W2B2Se5S (space group P3m1), carriers: holes by PBEsol, with HSE06's band energies → hole density-of-states effective mass (HSE06 bands) 0.86 m₀